surface reaction CH3CH(CH3)OH_ads → CH3C(CH3)OH_ads + H_ads on Mo(110) with 10.7 × 10¹⁴ cm⁻² of preadsorbed F, in-plane cell area 1.12 nm²; harmonic transition-state theory on optB88-vdW//rev-vdW-DF2 (remark: the same calculation in rev-vdW-DF2 missed its lab check on clean surfaces' barriers; the layer has a lower arrangement that the search missed; the barrier may be too high, as the path starts above the reactants' lowest state; the barrier may be too low, as DFT didn't follow the whole path; any barrier to entering the layer is left out; may be too fast, as any rise to the separated fragments isn't counted); log10 of the reaction probability per collision from the gas (300 °C, if the layer doesn't block it) -3.8